NbAl3 (niobium trialuminide) (I4/mmm, No. 139), Zn_Nb, chemical-potential range limited by precipitation of the pure elements or by vacancies forming spontaneously, without other compounds as competing phases
functional: PBEsol on r2SCAN geometries
remark: not checked against measurements
dissolution energy of Zn from bulk Zn (Nb-rich): 2.88 eV
dissolution energy of Zn from bulk Zn (Al-rich): 1.18 eV